Simulation summary

clean Mo(110) surface, surface Mo atom (bonded to H and 10 Mo, and to 2 C of the adsorbate; level with the adsorbate-free surface's top heavy atom) beside the adsorbed product of the step Cu(acac)2 → Cu(acac)* + acac*, coverage 0.89 per nm² | PBEsol ΔSCF on r2SCAN+rVV10 geometries (remark: its lab check passed, but had no case like this; the product may have lower forms) | Mo 3d5/2 core-level binding energy (CLBE, Fermi-level reference, aligned to one measured peak): 227.72 eV | XPS chemical shift of Mo 3d5/2 from the substrate component: -0.18 eV